DFT results

NO adsorbate on non-crystalline SiO₂ with an areal density of 4.1 OH groups per nm², associative (non-dissociative) adsorption at 0.69 nm⁻² by r2SCAN+rVV10 (remark: one small patch, and a learned potential made the glass; the surface is metastable, as it has a lower form) => E_def,surf 0.01 eV, adsorbate strain energy (distortion/interaction analysis) 0.00 eV, E_int between the deformed adsorbate and surface -0.29 eV, nonlocal dispersion component of E_ads -0.10 eV, change in zero-point vibrational energy on adsorption 0.03 eV, maximum harmonic frequency of the adsorbate 1974 cm^-1